Crystal  Space group  Method  Lowest zone-centre optic mode frequency (negative when imaginary) [1/cm]
AgCuGaInTe₄  #82  PET-OMAD-S (machine-learned potential)  37.67
θ-NTa  #187  hybrid DFT (HSE06)  545.0